Simulation summary

| Formula | Space group | Case | experiment | Functional | Remark | Result |
|---|---|---|---|---|---|---|
| Ca₅CuO₆ | C2/m | - | - | r²SCAN+U | - | largest site-resolved magnetic moment 0.67 μ_B; μ0M 0.00 T; FM stabilisation energy against the most favourable competing order -1 meV per magnetic atom |
| chalcopyrite NaPN2 | I-42d | - | - | G₀W₀@r²SCAN | - | calculated min. direct gap (G0W0, incl. SOC) 7.25 eV; calculated energy of the minimum direct gap above Eg in G₀W₀ with SO coupling 0.16 eV |
| SrWN₃ | P2₁/c | - | - | a fit to the RPA's screening (on r²SCAN's bands) | - | range-separation parameter of the model dielectric function 1.31 Å⁻¹ |
| Ti₅Si₃C | P6₃/mcm | - | - | r2SCAN meta-GGA | - | r2SCAN resistivity of a square wire of width 8 nm at 300 K, including any spin-orbit correction 44.7 μΩ-cm; Drude momentum relaxation time of electrons at 300 K in r2SCAN, with any spin-orbit coupling correction included 8.0 fs; phonon contribution to the resistivity at 77 K from Ziman's formula with the r2SCAN functional and any spin-orbit coupling (SOC) correction 8.09 μΩ-cm; ωp (r2SCAN + SOC correction, if any) 3.17 eV; phonon-limited TCR at 300 K (r2SCAN, including any SOC correction) 0.390 % per K; electrical resistivity anisotropy ratio (max/min) 2.38 |
| Zr₃Al₃C₅ | P6₃/mmc | - | - | r2SCAN meta-GGA | - | V/N 12.2 A^3/atom |
| La₂SnSe | R-3m | temperature: 300 | - | r2SCAN meta-GGA | - | 4ph scattering rate Γ_4ph normalised by the total rate for heat-carrying modes at 300 K (BTE with r2SCAN force constants) 13.3 %; phonon mean-free-path at a normalised accumulated thermal conductivity of 0.5 at 300 K (Peierls–Boltzmann equation, r²SCAN) 32.5 nm |
| SrY₂F₈ | C2/m | - | - | r2SCAN meta-GGA | - | ΔHf -4.42 eV per atom |
| MAB phase manganese aluminum boride | Cmmm | - | - | r2SCAN meta-GGA | - | resistivity–mean free path product 14.0 10⁻¹⁶ Ω m²; ρλ along the best axis 13.0 10⁻¹⁶ Ω m²; ρλ along the worst axis 16.1 10⁻¹⁶ Ω m²; signed spin polarisation of the current (majority +, minority −) 0.00 % |
| Hf₃Cu₄Ge₂ | P-62m | - | - | r2SCAN meta-GGA | - | calculated band gap 0.00 eV |
| Be2GeSiN4 | I-4 | - | - | r2SCAN meta-GGA | - | V/N 8.8 A^3/atom |
| ScHf₃N | P3m1 | - | - | r2SCAN meta-GGA | - | bulk modulus B 123 GPa |
| YZnGe | P6₃/mmc | (0001)-oriented surface | - | r2SCAN meta-GGA | - | surface energy 1.52 J/m^2 |
| Mg2C | Fm-3m | - | - | r2SCAN meta-GGA | - | aa component of the lattice thermal conductivity tensor at 300 K (BTE with r2SCAN force constants) 30.70 W m⁻¹ K⁻¹; κph(300 K) parallel to b from the Peierls–Boltzmann equation at the r²SCAN level 30.70 W m⁻¹ K⁻¹; c-axis κ_lat at 300 K from first-principles Boltzmann transport (r²SCAN) 30.70 W m⁻¹ K⁻¹; phonon mean-free-path at a normalised accumulated thermal conductivity of 0.5 at 300 K (Peierls–Boltzmann equation, r²SCAN) 21.6 nm; Tr(κL)/3 of the isotopically pure material at 300 K (BTE, r2SCAN functional) 32.53 W m⁻¹ K⁻¹; 4ph scattering rate Γ_4ph normalised by the total rate for heat-carrying modes at 300 K (BTE with r2SCAN force constants) 9.0 % |
| hafnium indium carbide MAX phase | - | - | - | r2SCAN meta-GGA | - | r2SCAN plasma frequency 4.19 eV; r2SCAN square-wire resistivity ρ (w = 8 nm, T = 300 K) 18.8 μΩ-cm; Ziman resistivity ρe-ph at T = 77 K 1.91 μΩ-cm; Drude relaxation time at 300 K (r2SCAN) 22.3 fs; r2SCAN relative temperature coefficient of the electron-phonon resistivity, d(ln ρ)/dT, at 300 K 0.385 % per K; r2SCAN electrical resistivity anisotropy ratio (max/min) 4.99 |
| KLiHgTe₂ | I-4m2 | - | - | r²SCAN+rVV10 | - | ΔHf -0.85 eV per atom |
| Sc₄CoPt | I422 | (310)-oriented surface | - | r2SCAN meta-GGA | - | work function 3.32 eV |
| ScIn(BO3)2 | R-3 | - | - | r2SCAN meta-GGA | - | V/N 10.2 A^3/atom |
| Sr3Bi5O12 | Ia-3d | - | - | r²SCAN, with independent particles | - | extinction coefficient k of the film at 248 nm 0.58; film refractive index at 248 nm 2.11 |
| alpha-zinc pyrovanadate | - | - | - | r2SCAN meta-GGA | - | electronic contribution to the dielectric constant from r2SCAN 4.15 |
| CaMo₂O₄ | Fd-3m | - | - | Boltzmann equation in r²SCAN+U | - | off-diagonal share of the phonon thermal conductivity at 300 K in an r2SCAN+U BTE calculation 4.00 %; mean phonon Γ/ω at 300 K (r2SCAN+U BTE) 0.80 % |
| Ra₃WO₆ | Fm-3m | - | - | DD-r²SCANH with spin-orbit coupling | - | minimum direct energy gap less the fundamental gap with the dielectric-dependent hybrid DD-r²SCANH 0.00 eV |
| ordered Mg₀.₅Hg₀.₅F₂ | P2₁/c | - | - | r2SCAN meta-GGA | - | ΔHf -2.69 eV per atom |
| Ti₃Mn₂In | P4/mmm | - | - | r2SCAN meta-GGA | - | intermediate-to-maximum principal plasma frequency ratio 1; total solar absorptance of a smooth, flat surface 43 %; visible light transmittance of a film 10 nm thick 11 %; LSPR quality factor −ε′/ε″ (λ = 633 nm) 0.00; 633 nm reflectivity 57 %; polarised reflectance contrast ΔR at 633 nm 4 points |
| manganese orthoborate | Pnnm | - | - | r2SCAN meta-GGA | - | ΔHf -2.25 eV per atom |
| chalcopyrite silver gallium telluride | - | - | thermal conductivity = 1 W/(m K) (chalcopyrite, 300 K) | r²SCAN+rVV10 | - | aa component of the lattice thermal conductivity tensor at 300 K (BTE with r2SCAN force constants) 1.58 W m⁻¹ K⁻¹; κph(300 K) parallel to b from the Peierls–Boltzmann equation at the r²SCAN level 1.58 W m⁻¹ K⁻¹; c-axis κ_lat at 300 K from first-principles Boltzmann transport (r²SCAN) 1.50 W m⁻¹ K⁻¹; phonon mean-free-path at a normalised accumulated thermal conductivity of 0.5 at 300 K (Peierls–Boltzmann equation, r²SCAN) 42.7 nm; Tr(κL)/3 of the isotopically pure material at 300 K (BTE, r2SCAN functional) 1.56 W m⁻¹ K⁻¹; 4ph scattering rate Γ_4ph normalised by the total rate for heat-carrying modes at 300 K (BTE with r2SCAN force constants) 27.2 % |
| Ge₂SiAs₃ | C2/m | (20-1)-oriented surface | - | r²SCAN+rVV10 | - | ionization potential 5.26 eV |
| nickel orthosilicate | Pnma | - | shear modulus = 80 GPa (olivine, single crystal, 298 K, isotropic average) | r2SCAN meta-GGA | - | modulus of rigidity (G) 80 GPa; Young's modulus E 206 GPa |
| Mg4HgSe5 | R3m | - | - | r2SCAN meta-GGA | - | bulk modulus B 50 GPa |
| LiGaW₂O₈ | P2/c | element: O, site: O3 | - | the Bethe-Salpeter equation for an X-ray absorption spectrum (on r²SCAN's bands) | - | BSE-calculated cross-section σ at the first peak of the oxygen K-edge NEXAFS spectrum 1.24 Mb |
| ordered Mg₀.₅Zn₀.₅S | Pna2₁ | - | - | r²SCAN+rVV10 | - | V/N 20.9 A^3/atom |
| Fe₃Ni₁₂Rh | P4/mmm | - | - | r2SCAN meta-GGA | - | V/N 11.0 A^3/atom |
| NdBi₃O₆ | R3 | - | - | r²SCANh | without LO-TO splitting | highest-frequency Γ mode without LO–TO splitting 567 cm-1 |